(CH3)3CNH2* dissociation to CH3C(CH2)(CH3)NH2* + H* on F/Rh(111) with 9.9 F atoms/nm², supercell area of 1.01 nm²
functional: harmonic transition-state theory on optB88-vdW//rev-vdW-DF2
remark: the same calculation in rev-vdW-DF2 missed its lab check on clean surfaces' barriers; any barrier to entering the layer is left out; may be too fast, as any rise to the separated fragments isn't counted
log₁₀ of the reaction probability per gas-surface collision at 300 °C, without blocking by the layer: 0.0

InGaZnO4 (P2/m), N on O's site next to N on O's site, Ga and Zn ordered in rows, charge +1, spin 1/2, on the O site with 2 Ga and 2 Zn at a mean 1.99 Å and the O site with 2 Ga and 2 Zn at a mean 1.99 Å, about C2h symmetry, nucleus: O with 1 Zn at 2.01 Å and 3 In at 2.17 to 2.20 Å, 3.44 Å from the atom with the most spin, mean of 4 alike
functional: r2SCAN on HSE06 geometries
remark: in a test radical the isotropic part was over 25% off the all-electron value
¹⁷O Fermi contact term: -2.57 MHz
electron–nuclear dipolar coupling constant T for ¹⁷O (A∥ = A_iso + 2T): -0.92 MHz

(101) surface of α-cristobalite SiO2 bearing 4.9 single silanols per nm², with 4.9 HF per nm² added, recoil ejection of F from the surface, kick along the outward normal to the F atom, which has no covalent bonds to the surface and lies 1.97 Å below the highest atom, 1.63 nm² cell at 0 K, one trajectory after a recoil of 3.608 eV, the departing fragment being the kicked atoms with any ligands that hung on them, less any that have broken away
functional: r2SCAN molecular dynamics
remark: may be off, as the trajectory didn't conserve energy well
surface-normal kinetic energy of the escaping fragment at 8.79 fs: 2.38 eV
surface-normal kinetic energy of the escaping fragment at 23.79 fs: 0.86 eV
surface-normal kinetic energy of the escaping fragment at 39.16 fs: 1.22 eV
surface-normal kinetic energy of the escaping fragment at 53.6 fs: 1.06 eV
surface-normal kinetic energy of the escaping fragment at 68.94 fs: 1.08 eV
surface-normal kinetic energy of the escaping fragment at 84.17 fs: 1.07 eV

beta-gallia, Cl atom occupying an O lattice site neighboring a Zn atom occupying a Ga lattice site, charge state +1, S = 1/2, at the Ga site coordinated by 4 O (mean bond length 1.84 Å) and the O site coordinated by 3 Ga (mean bond length 1.91 Å), approximately C1 symmetry
functional: hybrid DFT (HSE06)
total spin population on the Cl atoms: 0.00 electrons
total spin population on the Ga atoms: -0.02 electrons
total spin population on the O atoms: 1.02 electrons
total spin population on the Zn atoms: 0.00 electrons

rock-salt MgO with 2 Ge for Mg and 2 Mg vacancies in 16 formula units, lowest arrangement found, stress-free, space group P4/mmm, pseudocubic axes a ≤ b ≤ c
functional: DFT (LDA)
remark: the same calculation in PBEsol on the r2SCAN+rVV10 structure missed its lab check
high-frequency dielectric constant along a: 3.34
high-frequency relative permittivity ε_∞ in the b direction: 3.22
optical permittivity ε_∞ along c: 3.22

amorphous 4:1:1 indium-gallium-zinc oxide, In atom (bonded to 5 O; 2.57 Å from the defect) at interstitial H (charge -1; as a hydroxyl; nearest metals Zn at 2.4 Å, In at 2.6 Å, In at 2.7 Å, In at 3.0 Å and In at 3.3 Å)
functional: LAK on r2SCAN geometries
remark: such values missed their lab check, which had only other elements; a learned potential made the glass; metals trap two of the electrons, and in HSE06 such forms are almost never as stable as charge +1; includes a lasting rearrangement of the glass
¹¹⁵In C_Q: -134 MHz

wurtzite GaN (P63mc), interstitial F next to interstitial H, net spin 0 μB at charge +2 and 1 μB at charge +1
functional: DFT (r2SCAN)
remark: the same atoms are lower as another defect; it has rearranged away from the named sites; from an extrapolated curve; such values missed their lab check
E(q = +2, R_eq of q = +1) − E(q = +2, R_eq of q = +2): 2.47 eV
E(q = +1, R_eq of q = +2) − E(q = +1, R_eq of q = +1): 3.90 eV

amorphous 5:1:3 indium-gallium-zinc oxide, 8 Ga atoms, sample 6, generated by quenching, no defect introduced
functional: DFT (r2SCAN)
remark: not checked against measurements; a learned potential made the glass
σ of the initial-state Ga 1s CLS over atoms: 0.20 eV
most negative Ga 1s core-level binding-energy shift from the average (initial-state approximation): -0.26 eV
maximum initial-state Ga 1s binding-energy shift relative to the mean over these atoms: 0.31 eV